DFT results

- hydroxylated m-HfO2(-111) with terminal and bridging OH coverages of 2.3 and 2.3 nm⁻², Hf atom (in H2HfO2; bonded to 2 O, and to 2 O of the surface) of the adsorbed product of the step O-H* + O-Hf(OH)3* → (O)2Hf(OH)2* + H2O (earlier: HfCl4 binds at O-H and loses Cl as HCl, then H2O replaces the grafted group's Cl with OH, releasing HCl (three times)), surface coverage 0.76 nm⁻²: r2SCAN ΔSCF on r2SCAN+rVV10 geometries (remark: its lab check passed, but had no case like this; its calibration, in a metal, may not carry over; the product may have lower forms; less sure for a transition metal in a compound) core-level Hf 4f7/2 binding energy (from the vacuum level of the adsorbate-free surface, calibrated to one measured line) 21.62 eV